Cleavage on the (111) plane of Cu3Pd in Pm-3m (L12 structure, cut between atomic planes 2.12 Å apart, with Cu and Pd outermost on both sides) was studied in r2SCAN+rVV10 on r2SCAN geometries (remark: not checked against measurements), where its relaxed W_sep (1×1 cell, total for the two surfaces) equals 3.62 J/m2, its rigid decohesion energy (sum over both surfaces, no relaxation) equals 3.66 J/m2 and its ideal cleavage strength (rigid separation, estimated at the opening where the r2SCAN stress peaks) equals 23.9 GPa.
The etch step (*O)3Si(OSi(CH3)3) + HF(g) + HF(g) → (*O)3SiF + HF(g) + Si(CH3)3(OH)(g) (HF replacing OSi(CH3)3, with a second HF as the proton's relay) on a-SiO2 slab with a trimethylsilyloxy surface density of 2.1/nm² and a surface OH density of 2.1/nm² (Si site with initial Si-O bond lengths of 1.59, 1.61, 1.65 and 1.65 Å, cleavage of the 1.59 Å bond, 1.45 nm² surface cell) was studied in r2SCAN+rVV10 (remark: one patch of a glass that a learned potential made; one site of one small amorphous model; the product has a lower form), where its theoretical electronic gap of the thin product slab (surface states included, no gas-phase products present) equals 5.61 eV.